Relaxed structures from a DFT study of interstitial H in amorphous Ga-Zn oxide (Ga:Zn = 1:2)

They can include metastable forms and reference structures, such as a clean host or a free molecule. Learned potentials proposed many of the starting structures, and made any amorphous part.

A periodic cell (Ga24HO84Zn48, charge -1), relaxed in r2SCAN:
157
Lattice="12.5606 0 0 0 12.5606 0 0 0 12.5606" pbc="T T T"
O 1.85 5.76 -0.001
O 3.137 3.256 0.113
O 4.507 5.909 0.067
Zn 5.236 0.06 0.233
Zn 7.929 7.383 0.239
Zn 3.877 9.946 0.283
O 1.99 10.626 0.426
O 12.249 3.797 0.72
Ga 5.952 4.905 0.697
O 3.523 0.755 0.829
Ga 8.122 11.736 0.941
O 0.206 0.307 1.026
O 9.48 8.237 0.994
Zn 1.574 4.11 1.143
O 6.826 0.449 1.174
Zn 1.005 9.193 1.299
Ga 11.333 11.712 1.426
Zn 12.208 2.019 1.466
Zn 3.05 6.391 1.478
O 6.887 6.255 1.626
O 11.652 9.897 1.61
Zn 2.162 12.181 1.613
Ga 3.822 2.4 1.721
O 3.785 8.117 1.718
O 7.311 10.269 1.699
Zn 5.684 7.823 1.935
O 9.63 12.254 1.865
O 5.217 3.821 2.007
O 4.264 10.76 2.049
Zn 11.193 4.542 2.229
Zn 10.374 7.347 2.358
O 2.221 2.823 2.579
O 11.068 2.649 2.835
Ga 5.886 10.542 2.826
H 4.693 1.496 2.904
Zn 6.305 0.96 2.961
O 2.254 5.481 3.008
Zn 8.331 9.3 2.982
O 9.347 4.765 3.135
O 11.683 6.239 3.103
O 1.226 8.714 3.123
Zn 3.114 9.338 3.099
Zn 7.873 6.053 3.345
Zn 9.125 2.823 3.425
Zn 12.062 9.696 3.514
O 11.806 11.728 3.525
O 6.116 8.837 3.582
O 2.229 12.245 3.55
O 7.223 2.474 3.721
O 8.933 7.654 3.716
Ga 5.888 3.756 3.788
Zn 0.945 6.839 3.752
Ga 2.658 3.912 4.027
Zn 9.867 12.142 3.971
O 6.011 11.899 4.075
O 8.733 10.643 4.358
Zn 3.924 11.915 4.454
O 6.568 5.296 4.551
Ga 0.724 12.214 4.558
Zn 11.555 2.334 4.685
O 4.344 3.376 4.691
Zn 10.347 5.576 4.688
O 9.663 1.374 4.753
O 3.599 9.954 4.845
O 11.288 9.033 5.062
Zn 5.11 8.802 5.322
O 1.585 3.578 5.433
O 0.251 1.149 5.513
O 11.272 4.063 5.491
Zn 9.432 8.548 5.454
Zn 7.291 11.152 5.54
O 0.998 6.755 5.656
O 4.438 7.036 5.67
Zn 8.181 1.558 5.868
O 0.966 10.865 5.88
Zn 0.428 4.962 6.003
Ga 5.831 5.988 6.115
O 4.266 0.15 6.174
Zn 4.801 2.066 6.23
O 9.901 6.715 6.172
Zn 2.417 9.756 6.359
Ga 11.954 10.057 6.397
Zn 1.79 2.055 6.647
Zn 2.7 6.878 6.56
O 5.875 10.162 6.617
O 6.684 2.245 6.724
O 10.988 11.612 6.692
O 8.734 9.571 6.955
O 8.14 12.403 7
O 8.67 4.335 7.062
O 7.05 7.054 7.111
Zn 11.74 0.757 7.224
Zn 10.59 3.897 7.327
O 5.457 4.653 7.36
Zn 11.411 7.079 7.449
Ga 4.901 11.571 7.438
O 3.443 2.5 7.527
Ga 9.409 11.174 7.517
Ga 8.664 6.142 7.568
O 2.845 8.523 7.625
O 12.131 5.247 7.815
O 11.924 8.919 7.84
Zn 7.093 9.115 7.824
Ga 7.072 3.739 7.876
O 2.527 5.356 7.868
O 0.903 0.999 8.118
O 10.618 2.118 8.059
Ga 3.848 4.133 8.226
Zn 7.438 0.844 8.684
O 9.915 6.75 8.768
O 3.561 11.447 8.824
O 6.088 12.031 8.818
Ga 1.022 5.318 8.959
O 7.452 5.31 9.147
Zn 1.735 12.051 9.069
Zn 6.342 6.878 9.23
O 10.13 10.906 9.225
O 7.155 2.653 9.371
Zn 2.988 7.877 9.375
Ga 11.561 9.701 9.463
O 6.815 8.729 9.628
Zn 0.764 2.137 9.68
Ga 10.117 2.064 9.851
O 4.556 6.788 9.891
O 1.295 6.911 9.867
O 0.551 10.632 9.907
O 4.116 3.861 10.011
O 8.949 0.679 10.068
Ga 4.785 12.039 10.117
O 0.907 3.964 10.191
Zn 5.665 2.843 10.591
O 9.749 3.72 10.573
Ga 10.162 6.857 10.551
O 1.677 0.639 10.733
Ga 8.132 4.593 10.731
O 10.687 8.644 10.691
O 11.677 1.826 10.848
Ga 9.581 11.692 10.809
O 4.84 1.103 11.004
Zn 1.562 9.726 11.249
Zn 6.74 9.802 11.205
Zn 11.695 3.946 11.35
O 3.292 8.703 11.318
Zn 3.227 4.78 11.402
O 11.551 5.93 11.352
Zn 12.55 0.118 11.534
O 8.671 6.253 11.452
Zn 3.004 1.625 11.629
Ga 0.624 6.728 11.579
Ga 4.697 7.478 11.578
O 5.139 10.999 11.619
O 8.197 11.012 11.787
O 6.748 4.025 11.866
O 11.027 11.497 11.974
O 0.381 8.403 12.245
O 6.151 8.278 12.434
Zn 10.925 9.114 12.525

A periodic cell (Ga24HO84Zn48, charge -1), relaxed in HSE06:
157
Lattice="12.5606 0 0 0 12.5606 0 0 0 12.5606" pbc="T T T"
O 3.13 3.254 0.11
O 4.516 5.912 0.062
Zn 5.241 0.067 0.217
Zn 7.937 7.367 0.238
Zn 3.868 9.954 0.268
O 1.985 10.629 0.425
O 12.246 3.797 0.724
Ga 5.955 4.908 0.696
O 3.532 0.762 0.831
Ga 8.125 11.719 0.944
O 0.188 0.31 1.032
O 9.513 8.175 0.958
Zn 1.57 4.112 1.137
O 6.828 0.428 1.17
Zn 0.99 9.206 1.292
Ga 11.328 11.698 1.407
Zn 12.177 2.02 1.468
Zn 3.058 6.389 1.475
O 6.883 6.257 1.624
O 11.646 9.893 1.609
Zn 2.166 12.19 1.613
Ga 3.817 2.409 1.714
O 3.793 8.112 1.714
O 7.321 10.264 1.719
O 9.635 12.252 1.85
Zn 5.691 7.839 1.919
O 5.213 3.826 1.996
O 4.257 10.756 2.035
Zn 11.186 4.546 2.226
Zn 10.346 7.348 2.389
O 2.221 2.824 2.573
O 11.052 2.658 2.835
Ga 5.874 10.564 2.809
Zn 6.306 0.973 2.943
H 4.682 1.513 2.909
O 2.258 5.471 2.996
O 9.345 4.782 3.14
O 11.677 6.237 3.108
O 1.229 8.712 3.11
Zn 3.115 9.337 3.087
Zn 8.261 9.327 3.095
Zn 7.865 6.053 3.347
Zn 9.112 2.835 3.415
Zn 12.085 9.709 3.517
O 11.807 11.727 3.525
O 6.112 8.862 3.577
O 2.219 12.241 3.554
O 7.216 2.494 3.684
Zn 0.945 6.831 3.738
O 8.912 7.666 3.732
Ga 5.88 3.76 3.777
Zn 9.872 12.163 3.949
Ga 2.656 3.906 4.018
O 5.989 11.914 4.059
O 8.706 10.708 4.384
O 6.555 5.296 4.545
Zn 3.914 11.916 4.46
Ga 0.716 12.216 4.559
O 9.657 1.389 4.75
Zn 11.545 2.337 4.682
O 4.341 3.377 4.676
Zn 10.366 5.563 4.692
O 3.595 9.95 4.837
O 11.276 9.052 5.054
Zn 5.106 8.81 5.319
O 1.591 3.57 5.424
O 0.243 1.146 5.51
O 11.286 4.059 5.503
Zn 9.451 8.514 5.485
O 1.026 6.739 5.636
Zn 7.26 11.189 5.551
O 4.458 7.043 5.684
Zn 8.206 1.553 5.901
O 0.952 10.854 5.867
Zn 0.445 4.957 6.009
Ga 5.84 5.983 6.116
O 4.276 0.15 6.176
Zn 4.811 2.071 6.224
O 9.908 6.694 6.183
Zn 2.403 9.74 6.336
Ga 11.942 10.059 6.395
Zn 1.798 2.058 6.647
Zn 2.713 6.869 6.561
O 5.869 10.173 6.622
O 6.692 2.265 6.7
O 10.993 11.61 6.724
O 8.739 9.567 6.956
O 8.144 12.405 7.022
O 8.677 4.329 7.077
O 7.062 7.041 7.111
Zn 11.75 0.76 7.229
Zn 10.6 3.897 7.333
O 5.465 4.655 7.362
Ga 4.896 11.578 7.446
O 3.455 2.508 7.517
Zn 11.405 7.073 7.473
Ga 9.409 11.165 7.517
Ga 8.664 6.128 7.577
O 2.831 8.521 7.618
O 12.148 5.252 7.817
O 11.911 8.922 7.835
Zn 7.095 9.109 7.813
Ga 7.074 3.731 7.872
O 2.535 5.348 7.873
O 0.912 1.006 8.116
O 10.628 2.121 8.076
Ga 3.858 4.131 8.226
Zn 7.447 0.827 8.717
O 9.912 6.73 8.776
O 3.562 11.463 8.826
O 6.08 12.032 8.82
Ga 1.032 5.315 8.961
Zn 1.728 12.056 9.083
O 7.45 5.298 9.15
Zn 6.351 6.876 9.233
O 10.116 10.896 9.23
O 7.149 2.642 9.359
Zn 3.001 7.866 9.364
Ga 11.558 9.706 9.457
O 6.819 8.73 9.617
Zn 0.752 2.134 9.684
Ga 10.115 2.063 9.861
O 4.567 6.795 9.901
O 1.31 6.9 9.871
O 0.554 10.619 9.897
O 4.123 3.861 10.008
O 8.96 0.673 10.082
Ga 4.783 12.04 10.115
O 0.898 3.963 10.181
Zn 5.672 2.846 10.588
O 9.74 3.708 10.59
Ga 10.166 6.857 10.555
O 1.671 0.648 10.739
Ga 8.134 4.593 10.733
O 10.701 8.637 10.679
Ga 9.582 11.682 10.814
O 11.672 1.831 10.853
O 4.844 1.101 11
Zn 6.74 9.799 11.196
O 11.558 5.933 11.345
O 3.296 8.706 11.31
Zn 1.553 9.717 11.253
Zn 11.694 3.951 11.353
Zn 3.245 4.777 11.41
O 8.67 6.249 11.436
Zn 12.544 0.14 11.55
Zn 3.014 1.62 11.629
Ga 0.631 6.719 11.575
Ga 4.694 7.483 11.582
O 5.138 11.002 11.609
O 8.199 11.008 11.79
O 6.754 4.026 11.871
O 11.027 11.504 11.968
O 0.387 8.389 12.245
O 6.155 8.274 12.426
Zn 10.934 9.073 12.525
O 1.856 5.762 12.559

A periodic cell (Ga24HO84Zn48, charge -1), relaxed in r2SCAN:
157
Lattice="12.5606 0 0 0 12.5606 0 0 0 12.5606" pbc="T T T"
Zn 10.989 9.056 0.02
O 4.544 5.707 0.191
Zn 5.263 0.182 0.277
Zn 7.944 7.383 0.348
Zn 3.79 9.989 0.277
O 1.948 10.757 0.35
O 12.207 3.807 0.641
Ga 6.005 4.802 0.794
O 9.626 8.05 0.958
Ga 8.155 11.581 0.965
O 6.966 0.42 1.055
O 0.27 0.489 1.123
O 3.811 7.947 1.21
O 3.816 0.829 1.331
Zn 1.098 9.267 1.296
Ga 11.387 11.842 1.447
Ga 3.593 2.618 1.487
Zn 2.981 6.178 1.512
O 11.736 10.003 1.541
Zn 2.201 12.309 1.542
O 6.874 6.201 1.7
Zn 0.252 2.277 1.873
O 7.257 10.248 1.858
O 9.624 12.168 1.909
O 5.145 3.632 1.978
Zn 5.614 7.829 1.982
O 4.065 10.539 2.095
Zn 11.335 4.609 2.237
O 2.084 2.809 2.542
Zn 10.313 7.357 2.529
Ga 5.699 10.568 2.808
Zn 6.641 0.897 2.859
O 11.233 2.753 2.88
O 1.228 8.738 3.137
O 9.419 4.83 3.178
O 2.44 5.561 3.227
O 11.744 6.281 3.181
O 7.303 2.55 3.398
Zn 9.222 2.88 3.425
Zn 7.873 6.017 3.411
Zn 11.964 9.68 3.422
Zn 2.724 9.948 3.412
O 2.079 11.879 3.45
Zn 8.027 9.426 3.47
O 11.71 11.716 3.548
O 5.962 8.866 3.631
Ga 5.889 3.643 3.799
O 8.81 7.718 3.792
O 5.713 12.098 3.838
Zn 1.027 6.866 3.857
Ga 2.657 3.855 4.005
Zn 9.798 12.156 3.988
O 6.494 5.229 4.52
O 4.333 3.091 4.554
O 8.381 10.982 4.556
Ga 0.663 12.137 4.557
O 9.681 1.43 4.746
Zn 11.564 2.325 4.724
Zn 10.482 5.515 4.721
Zn 3.889 12.163 4.795
O 11.165 9.047 4.97
O 3.614 10.178 5.125
Zn 5.006 8.823 5.405
H 2.853 0.696 5.473
O 0.201 1.075 5.485
O 1.667 3.521 5.469
O 11.345 4.023 5.589
Zn 9.428 8.377 5.58
Zn 6.892 11.562 5.629
O 4.432 7.021 5.713
O 0.981 6.733 5.781
O 0.9 10.78 5.888
Zn 8.414 1.545 6.12
Zn 0.521 4.884 6.081
Ga 5.843 5.974 6.101
Zn 4.972 1.951 6.242
O 10.014 6.615 6.218
Ga 11.863 9.998 6.347
O 6.825 2.505 6.365
O 5.247 12.55 6.354
Zn 1.952 1.819 6.456
Zn 2.721 6.856 6.631
Zn 2.358 9.802 6.573
O 5.945 9.983 6.729
O 10.928 11.571 6.662
O 7.165 6.989 6.969
O 8.867 9.423 7.088
Zn 11.739 0.69 7.198
O 8.749 4.315 7.218
O 8.146 12.445 7.189
Zn 10.649 3.855 7.402
O 5.449 4.644 7.354
O 3.563 2.33 7.489
Zn 11.499 6.994 7.52
Ga 9.367 11.112 7.515
Ga 8.701 6.122 7.588
O 2.956 8.498 7.693
Ga 5.075 11.321 7.689
Ga 7.075 3.705 7.809
Zn 7.174 8.898 7.824
O 11.902 8.88 7.805
O 12.189 5.143 7.914
O 2.596 5.281 7.923
O 10.501 2.01 8.017
O 0.901 1.017 8.065
Ga 3.873 3.985 8.137
O 9.923 6.728 8.807
Zn 7.448 0.623 8.905
O 3.598 11.502 8.884
Ga 1.095 5.298 9.019
O 6.221 11.702 9.134
Zn 1.712 12.106 9.103
O 7.084 2.488 9.195
O 7.308 5.277 9.202
O 10.156 10.962 9.24
Ga 11.564 9.722 9.411
Zn 3.02 7.92 9.47
Zn 0.653 2.181 9.56
Zn 6.225 6.807 9.572
O 6.719 8.628 9.634
Ga 10.029 2.018 9.816
O 1.24 6.974 9.769
O 0.583 10.62 9.779
O 4.138 3.595 9.951
O 8.91 0.661 10.271
O 1.1 3.927 10.254
O 4.411 6.651 10.261
Ga 4.79 11.94 10.268
O 9.615 3.688 10.527
Zn 5.843 2.76 10.611
Ga 10.16 6.923 10.584
O 1.704 0.775 10.707
O 10.734 8.69 10.704
O 11.642 1.982 10.758
Ga 8.096 4.679 10.761
Zn 3.146 2.013 10.885
Ga 9.647 11.656 10.889
O 4.881 1.072 11.037
Zn 3.617 4.99 11.182
O 3.288 8.861 11.193
Zn 6.74 9.725 11.221
Zn 1.531 9.83 11.213
O 11.571 5.931 11.296
Zn 11.319 3.958 11.458
O 8.664 6.291 11.467
Ga 0.622 6.827 11.503
Zn 0.03 0.433 11.676
O 8.315 10.812 11.839
O 5.177 10.998 11.8
O 6.784 3.968 11.897
Ga 4.489 7.53 11.977
O 11.12 11.723 12.005
Zn 1.305 4.046 12.324
O 0.422 8.459 12.25
O 3.04 3.234 12.404
O 1.948 5.884 12.364
O 6.2 8.22 12.463

A periodic cell (Ga24HO84Zn48, charge -1), relaxed in HSE06:
157
Lattice="12.5606 0 0 0 12.5606 0 0 0 12.5606" pbc="T T T"
Zn 10.983 9.03 0.03
O 4.549 5.709 0.185
Zn 5.263 0.186 0.261
Zn 7.944 7.361 0.344
Zn 3.788 9.991 0.27
O 1.948 10.752 0.356
O 12.213 3.81 0.643
Ga 5.999 4.8 0.794
O 6.964 0.421 1.046
O 9.627 8.02 0.959
Ga 8.154 11.588 0.962
O 0.263 0.487 1.129
O 3.816 7.942 1.201
O 3.815 0.836 1.317
Zn 1.074 9.273 1.29
Ga 11.384 11.836 1.441
Ga 3.587 2.619 1.486
Zn 2.983 6.176 1.5
O 11.72 10.002 1.546
Zn 2.204 12.308 1.545
O 6.868 6.194 1.698
Zn 0.244 2.276 1.874
O 7.256 10.26 1.853
O 9.625 12.172 1.899
O 5.136 3.636 1.974
Zn 5.614 7.833 1.97
O 4.072 10.538 2.088
Zn 11.336 4.608 2.239
O 2.084 2.807 2.54
Zn 10.292 7.343 2.547
Zn 6.631 0.904 2.843
Ga 5.702 10.575 2.801
O 11.228 2.76 2.879
O 1.234 8.741 3.129
O 9.415 4.841 3.182
O 2.446 5.552 3.215
O 11.742 6.277 3.178
O 7.287 2.557 3.39
Zn 9.21 2.887 3.411
Zn 7.862 6.017 3.414
Zn 12 9.703 3.438
Zn 2.732 9.952 3.405
Zn 8.021 9.433 3.461
O 11.717 11.722 3.549
O 2.072 11.876 3.451
O 5.961 8.877 3.619
Ga 5.879 3.65 3.791
Zn 1.032 6.862 3.846
O 8.799 7.723 3.8
O 5.717 12.099 3.828
Ga 2.656 3.853 3.999
Zn 9.798 12.163 3.975
O 4.33 3.093 4.543
O 6.485 5.227 4.522
O 8.382 10.987 4.545
Ga 0.666 12.143 4.564
O 9.666 1.438 4.734
Zn 11.548 2.326 4.723
Zn 10.492 5.512 4.724
Zn 3.897 12.153 4.788
O 11.166 9.064 4.971
O 3.613 10.17 5.121
Zn 5.01 8.824 5.397
H 2.842 0.68 5.476
O 0.19 1.076 5.483
O 1.671 3.52 5.463
O 11.349 4.024 5.595
Zn 9.442 8.379 5.582
Zn 6.897 11.545 5.631
O 4.447 7.022 5.721
O 1.002 6.719 5.764
O 0.893 10.772 5.88
Zn 8.411 1.539 6.121
Zn 0.529 4.88 6.086
Ga 5.846 5.968 6.107
Zn 4.981 1.955 6.244
O 10.011 6.615 6.221
O 5.25 12.55 6.344
O 6.833 2.509 6.377
Ga 11.859 10.001 6.353
Zn 1.957 1.826 6.458
Zn 2.731 6.85 6.632
Zn 2.356 9.793 6.559
O 5.936 9.989 6.733
O 10.939 11.569 6.695
O 7.163 6.979 6.983
O 8.858 9.436 7.08
Zn 11.752 0.694 7.206
O 8.75 4.32 7.236
O 8.159 12.442 7.192
Zn 10.652 3.862 7.405
O 5.456 4.642 7.358
O 3.573 2.341 7.485
Zn 11.488 6.994 7.533
Ga 9.374 11.11 7.526
Ga 8.702 6.123 7.586
O 2.94 8.493 7.691
Ga 5.078 11.337 7.684
Ga 7.079 3.707 7.82
Zn 7.171 8.902 7.82
O 11.891 8.884 7.809
O 12.2 5.151 7.916
O 2.603 5.275 7.928
O 10.527 2.024 8.04
O 0.911 1.02 8.068
Ga 3.881 3.986 8.142
O 9.916 6.718 8.811
Zn 7.46 0.623 8.908
O 3.604 11.511 8.876
Ga 1.104 5.298 9.017
O 6.216 11.717 9.126
Zn 1.711 12.109 9.116
O 7.087 2.486 9.197
O 7.298 5.265 9.219
O 10.148 10.944 9.252
Ga 11.564 9.72 9.417
Zn 3.021 7.915 9.468
Zn 0.645 2.179 9.568
Zn 6.23 6.811 9.573
O 6.73 8.629 9.633
Ga 10.035 2.022 9.828
O 1.243 6.965 9.774
O 0.584 10.611 9.782
O 4.144 3.598 9.953
O 1.121 3.927 10.242
O 8.927 0.656 10.264
O 4.416 6.657 10.265
Ga 4.792 11.943 10.258
Zn 5.845 2.76 10.608
O 9.599 3.674 10.556
Ga 10.161 6.916 10.583
O 1.698 0.785 10.71
O 10.741 8.678 10.703
O 11.641 1.995 10.771
Ga 8.089 4.672 10.769
Zn 3.149 2.014 10.897
Ga 9.65 11.654 10.891
O 4.878 1.069 11.028
Zn 3.621 4.994 11.179
O 3.287 8.858 11.191
Zn 6.74 9.724 11.222
Zn 1.525 9.82 11.223
O 11.571 5.926 11.291
Zn 11.291 3.959 11.486
O 8.669 6.281 11.462
Ga 0.619 6.821 11.5
Zn 0.023 0.45 11.689
O 8.316 10.822 11.84
O 5.17 11.002 11.785
O 6.784 3.964 11.908
Ga 4.489 7.532 11.974
O 11.116 11.732 12.005
Zn 1.302 4.052 12.302
O 0.415 8.445 12.251
O 3.036 3.237 12.408
O 1.945 5.885 12.36
O 6.2 8.215 12.459
